DFT results

Cs2Th3Te6 (C2/m)
functional: r2SCAN meta-GGA
plasma energy ħω_p (r2SCAN): 2.02 eV
line resistivity at 8 nm linewidth and 300 K (square cross-section, r2SCAN): 298.5 micro-ohm cm
electrical resistivity due to phonon scattering at 77 K, calculated with Ziman's formula and the r2SCAN functional: 95.11 micro-ohm cm
Drude relaxation time at room temperature (r2SCAN): 3.1 fs
phonon-limited temperature coefficient of resistivity α (r2SCAN, 300 K): 0.336 % per K
ρ_max/ρ_min over crystal directions in r2SCAN: 9.73

Hf5Al2C3 (R-3m)
functional: r2SCAN meta-GGA
plasma energy ħω_p (r2SCAN): 3.86 eV
line resistivity at 8 nm linewidth and 300 K (square cross-section, r2SCAN): 24.3 micro-ohm cm
ρ_ph(77 K) from Ziman's resistivity formula: 2.64 micro-ohm cm
Drude relaxation time at room temperature (r2SCAN): 17.0 fs
phonon-limited temperature coefficient of resistivity α (r2SCAN, 300 K): 0.392 % per K
ρ_max/ρ_min over crystal directions in r2SCAN: 5.84

YHf2N3 (P-3m1)
functional: r2SCAN meta-GGA
plasma energy ħω_p (r2SCAN): 6.83 eV
line resistivity at 8 nm linewidth and 300 K (square cross-section, r2SCAN): 28.0 micro-ohm cm
electrical resistivity due to phonon scattering at 77 K, calculated with Ziman's formula and the r2SCAN functional: 1.57 micro-ohm cm
Drude relaxation time at room temperature (r2SCAN): 6.9 fs
temperature coefficient of the phonon-limited resistivity at room temperature: 0.435 % per K
ρ_max/ρ_min over crystal directions in r2SCAN: 1.04

La2Pd3Al2 (Cmcm)
functional: r2SCAN meta-GGA
plasma energy ħω_p (r2SCAN): 3.03 eV
line resistivity at 8 nm linewidth and 300 K (square cross-section, r2SCAN): 54.2 micro-ohm cm
electrical resistivity due to phonon scattering at 77 K, calculated with Ziman's formula and the r2SCAN functional: 9.93 micro-ohm cm
Drude relaxation time at room temperature (r2SCAN): 10.1 fs
temperature coefficient of the phonon-limited resistivity at room temperature: 0.355 % per K
ρ_max/ρ_min over crystal directions in r2SCAN: 1.94

ordered TiGe0.25Si1.75 (I2_12_12_1)
functional: r2SCAN meta-GGA
plasma energy ħω_p (r2SCAN): 4.84 eV
line resistivity at 8 nm linewidth and 300 K (square cross-section, r2SCAN): 26.3 micro-ohm cm
electrical resistivity due to phonon scattering at 77 K, calculated with Ziman's formula and the r2SCAN functional: 1.04 micro-ohm cm
Drude relaxation time at room temperature (r2SCAN): 14.9 fs
temperature coefficient of the phonon-limited resistivity at room temperature: 0.416 % per K
ρ_max/ρ_min over crystal directions in r2SCAN: 1.11

L12 MgAg3
functional: r2SCAN meta-GGA
plasma energy ħω_p (r2SCAN): 8.97 eV
line resistivity at 8 nm linewidth and 300 K (square cross-section, r2SCAN): 12.6 micro-ohm cm
electrical resistivity due to phonon scattering at 77 K, calculated with Ziman's formula and the r2SCAN functional: 0.58 micro-ohm cm
Drude relaxation time at room temperature (r2SCAN): 20.2 fs
phonon-limited temperature coefficient of resistivity α (r2SCAN, 300 K): 0.351 % per K
ρ_max/ρ_min over crystal directions in r2SCAN: 1.00

CaNd6Se8 (Fm-3m)
functional: r2SCAN meta-GGA
plasma energy ħω_p (r2SCAN): 4.39 eV
line resistivity at 8 nm linewidth and 300 K (square cross-section, r2SCAN): 46.0 micro-ohm cm
ρ_ph(77 K) from Ziman's resistivity formula: 6.17 micro-ohm cm
Drude relaxation time at room temperature (r2SCAN): 8.0 fs
phonon-limited temperature coefficient of resistivity α (r2SCAN, 300 K): 0.348 % per K
ρ_max/ρ_min over crystal directions in r2SCAN: 1.00

ZrCuSn2 (P4/nmm)
functional: the bands' velocities (r2SCAN, with PBEsol's spin-orbit correction)
plasma energy ħω_p (r2SCAN): 4.31 eV

ZrAuGa (P-6m2)
functional: the bands' velocities (r2SCAN, with PBEsol's spin-orbit correction)
plasma energy ħω_p (r2SCAN): 2.16 eV

HoPt2Si (Pnma)
functional: r2SCAN meta-GGA
plasma energy ħω_p (r2SCAN): 2.89 eV
line resistivity at 8 nm linewidth and 300 K (square cross-section, r2SCAN): 77.8 micro-ohm cm
electrical resistivity due to phonon scattering at 77 K, calculated with Ziman's formula and the r2SCAN functional: 12.17 micro-ohm cm
Drude relaxation time at room temperature (r2SCAN): 9.4 fs
temperature coefficient of the phonon-limited resistivity at room temperature: 0.356 % per K
ρ_max/ρ_min over crystal directions in r2SCAN: 1.75

Zr2PS2 (R-3m)
functional: r2SCAN meta-GGA
plasma energy ħω_p (r2SCAN): 3.45 eV
line resistivity at 8 nm linewidth and 300 K (square cross-section, r2SCAN): 84.0 micro-ohm cm
electrical resistivity due to phonon scattering at 77 K, calculated with Ziman's formula and the r2SCAN functional: 18.15 micro-ohm cm
Drude relaxation time at room temperature (r2SCAN): 4.0 fs
temperature coefficient of the phonon-limited resistivity at room temperature: 0.359 % per K
ρ_max/ρ_min over crystal directions in r2SCAN: 15.10

Nb2PdAl3 (P63/mmc)
functional: r2SCAN meta-GGA
plasma energy ħω_p (r2SCAN): 2.86 eV
line resistivity at 8 nm linewidth and 300 K (square cross-section, r2SCAN): 25.2 micro-ohm cm
ρ_ph(77 K) from Ziman's resistivity formula: 1.99 micro-ohm cm
Drude relaxation time at room temperature (r2SCAN): 35.4 fs
phonon-limited temperature coefficient of resistivity α (r2SCAN, 300 K): 0.386 % per K
ρ_max/ρ_min over crystal directions in r2SCAN: 3.94

Sc3Cu4Ge4 (Immm)
functional: r2SCAN meta-GGA
plasma energy ħω_p (r2SCAN): 3.15 eV
line resistivity at 8 nm linewidth and 300 K (square cross-section, r2SCAN): 35.0 micro-ohm cm
electrical resistivity due to phonon scattering at 77 K, calculated with Ziman's formula and the r2SCAN functional: 2.89 micro-ohm cm
Drude relaxation time at room temperature (r2SCAN): 25.0 fs
phonon-limited temperature coefficient of resistivity α (r2SCAN, 300 K): 0.367 % per K
ρ_max/ρ_min over crystal directions: 2.54

LiHfPd (P4/nmm)
functional: the bands' velocities (r2SCAN, with PBEsol's spin-orbit correction)
plasma energy ħω_p (r2SCAN): 3.53 eV

Sc3Sb2Te (Immm)
functional: the bands' velocities (r2SCAN, with PBEsol's spin-orbit correction)
plasma energy ħω_p (r2SCAN): 3.67 eV

Pt3S4 (R-3m)
functional: the bands' velocities (r2SCAN, with PBEsol's spin-orbit correction)
plasma energy ħω_p (r2SCAN): 3.16 eV

W2Mo5 (R-3m)
functional: r2SCAN meta-GGA
plasma energy ħω_p (r2SCAN): 7.68 eV
line resistivity at 8 nm linewidth and 300 K (square cross-section, r2SCAN): 12.3 micro-ohm cm
electrical resistivity due to phonon scattering at 77 K, calculated with Ziman's formula and the r2SCAN functional: 0.70 micro-ohm cm
Drude relaxation time at room temperature (r2SCAN): 13.3 fs
phonon-limited temperature coefficient of resistivity α (r2SCAN, 300 K): 0.379 % per K
ρ_max/ρ_min over crystal directions in r2SCAN: 1.07

Tb6As5 (C2/m)
functional: r2SCAN meta-GGA
plasma energy ħω_p (r2SCAN): 2.49 eV
line resistivity at 8 nm linewidth and 300 K (square cross-section, r2SCAN): 65.1 micro-ohm cm
electrical resistivity due to phonon scattering at 77 K, calculated with Ziman's formula and the r2SCAN functional: 4.51 micro-ohm cm
Drude relaxation time at room temperature (r2SCAN): 28.4 fs
phonon-limited temperature coefficient of resistivity α (r2SCAN, 300 K): 0.358 % per K
ρ_max/ρ_min over crystal directions: 1.21

Ca2Pt7InP3 (I-4m2)
functional: r2SCAN meta-GGA
plasma energy ħω_p (r2SCAN): 2.51 eV
line resistivity at 8 nm linewidth and 300 K (square cross-section, r2SCAN): 70.3 micro-ohm cm
electrical resistivity due to phonon scattering at 77 K, calculated with Ziman's formula and the r2SCAN functional: 13.43 micro-ohm cm
Drude relaxation time at room temperature (r2SCAN): 10.6 fs
temperature coefficient of the phonon-limited resistivity at room temperature: 0.360 % per K
ρ_max/ρ_min over crystal directions in r2SCAN: 6.45

TiTa6Nb2 (P-3m1)
functional: the bands' velocities (r2SCAN, with PBEsol's spin-orbit correction)
plasma energy ħω_p (r2SCAN): 4.48 eV

KPr3Se4 (P6_3/mmc)
functional: r2SCAN meta-GGA
plasma energy ħω_p (r2SCAN): 3.15 eV
ρ_ph(77 K) from Ziman's resistivity formula: 23.94 micro-ohm cm
Drude relaxation time at room temperature (r2SCAN): 4.5 fs
phonon-limited temperature coefficient of resistivity α (r2SCAN, 300 K): 0.343 % per K
ρ_max/ρ_min over crystal directions in r2SCAN: 9.43
r2SCAN electron-phonon resistivity at room temperature in the lowest-resistivity direction: 77.95 micro-ohm cm

CaAg2Au4 (I4/mmm)
functional: the bands' velocities (r2SCAN, with PBEsol's spin-orbit correction)
plasma energy ħω_p (r2SCAN): 5.59 eV

TiTc2Sb (Fm-3m)
functional: the bands' velocities (r2SCAN, with PBEsol's spin-orbit correction)
plasma energy ħω_p (r2SCAN): 4.23 eV

Hf6IrSb2 (P-62m)
functional: the bands' velocities (r2SCAN, with PBEsol's spin-orbit correction)
plasma energy ħω_p (r2SCAN): 3.47 eV

monoclinic Nb6C5
functional: r2SCAN meta-GGA
plasma energy ħω_p (r2SCAN): 3.73 eV
line resistivity at 8 nm linewidth and 300 K (square cross-section, r2SCAN): 44.2 micro-ohm cm
electrical resistivity due to phonon scattering at 77 K, calculated with Ziman's formula and the r2SCAN functional: 2.87 micro-ohm cm
Drude relaxation time at room temperature (r2SCAN): 10.2 fs
phonon-limited temperature coefficient of resistivity α (r2SCAN, 300 K): 0.455 % per K
ρ_max/ρ_min over crystal directions in r2SCAN: 1.52

LaY3Se4 (R-3m)
functional: r2SCAN meta-GGA
plasma energy ħω_p (r2SCAN): 5.47 eV
line resistivity at 8 nm linewidth and 300 K (square cross-section, r2SCAN): 48.8 micro-ohm cm
ρ_ph(77 K) from Ziman's resistivity formula: 7.24 micro-ohm cm
Drude relaxation time at room temperature (r2SCAN): 4.6 fs
phonon-limited temperature coefficient of resistivity α (r2SCAN, 300 K): 0.345 % per K
ρ_max/ρ_min over crystal directions in r2SCAN: 1.11

RhZn (Pm-3m)
functional: r2SCAN meta-GGA
plasma energy ħω_p (r2SCAN): 7.30 eV
line resistivity at 8 nm linewidth and 300 K (square cross-section, r2SCAN): 15.2 micro-ohm cm
ρ_ph(77 K) from Ziman's resistivity formula: 0.84 micro-ohm cm
Drude relaxation time at room temperature (r2SCAN): 19.6 fs
phonon-limited temperature coefficient of resistivity α (r2SCAN, 300 K): 0.354 % per K
ρ_max/ρ_min over crystal directions in r2SCAN: 1.00

ThSbTe (P4/nmm)
functional: the bands' velocities (r2SCAN, with PBEsol's spin-orbit correction)
plasma energy ħω_p (r2SCAN): 3.86 eV

Sr5Al5Sn (P-6m2)
functional: the bands' velocities (r2SCAN, with PBEsol's spin-orbit correction)
plasma energy ħω_p (r2SCAN): 2.51 eV

LaTc2Ge2 (C2/m)
functional: r2SCAN meta-GGA
plasma energy ħω_p (r2SCAN): 2.31 eV
line resistivity at 8 nm linewidth and 300 K (square cross-section, r2SCAN): 80.6 micro-ohm cm
electrical resistivity due to phonon scattering at 77 K, calculated with Ziman's formula and the r2SCAN functional: 13.44 micro-ohm cm
Drude relaxation time at room temperature (r2SCAN): 9.9 fs
temperature coefficient of the phonon-limited resistivity at room temperature: 0.369 % per K
ρ_max/ρ_min over crystal directions in r2SCAN: 6.72

LaIrPO (P4/nmm)
functional: the bands' velocities (r2SCAN, with PBEsol's spin-orbit correction)
plasma energy ħω_p (r2SCAN): 3.23 eV

CaMgPd (Pnma)
functional: r2SCAN meta-GGA
plasma energy ħω_p (r2SCAN): 4.57 eV
line resistivity at 8 nm linewidth and 300 K (square cross-section, r2SCAN): 19.9 micro-ohm cm
electrical resistivity due to phonon scattering at 77 K, calculated with Ziman's formula and the r2SCAN functional: 1.66 micro-ohm cm
Drude relaxation time at room temperature (r2SCAN): 23.9 fs
phonon-limited temperature coefficient of resistivity α (r2SCAN, 300 K): 0.360 % per K
ρ_max/ρ_min over crystal directions: 1.37